First-principles data

[r²SCAN] Br2 I4 Pt1 Rb2 in I4/mmm, neutral Rb self-interstitial, 36-atom cell, μi = μi(pure element) (remark: doubtful): formation energy = -0.9 eV